Calculated properties

When the Al–H complex (Al_Si–H_i) in 4H-SiC (4H polytype, charge 0, on the Si site with 4 C at 1.88 to 1.89 Å, atom: Al with 1 H at 1.71 Å and 3 C at 1.90 to 1.94 Å, part of the defect) is calculated with HSE06 ΔSCF on r2SCAN geometries (remark: such values missed their lab check, which had only other elements), the Al 2p XPS chemical shift vs. Al on the Si site (q = -1) is 1.30 eV.
When an Al atom (bonded to 6 O at 1.83 to 2.06 Å; 5.4 Å into the amorphous Al2O3 from the electrode's outer plane) in a stack of a-Al2O3 between two TaN(001) contacts is calculated with r2SCAN ΔSCF (remark: atoms' shifts narrowly missed their lab check; one small model of the interface; the stack has a lower, rebuilt form; the shift's zero is unsure by a few tenths of an eV; the frozen core made Al's shifts 12% off in test molecules), the Al 2p core-level shift with respect to the mean binding energy in a-Al2O3 3–5.5 Å from the metal is 0.53 eV.